- V₂NbS₆ (R3̄): HSE06 D(E) averaged from about 0.2 eV below to about 0.2 eV above E_F 0.141 states/eV per atom, spin polarization near E_F 91.55 %, max. atomic spin moment m_s 1.447 Bohr magnetons
- Ni₅CoPtFe (P4/mmm): r2SCAN D(E) averaged from about 0.2 eV below to about 0.2 eV above E_F 0.887 states/eV per atom, spin polarization near E_F -67.40 %, max. atomic spin moment m_s 3.159 Bohr magnetons
- TiIrAl4 (Cmmm): HISS+SOC D(E) averaged from about 0.2 eV below to about 0.2 eV above E_F 0.206 states/eV per atom
- SnGe₇ (I4̄2m): optPBE-vdW D(E) averaged from about 0.2 eV below to about 0.2 eV above E_F 0.027 states/eV per atom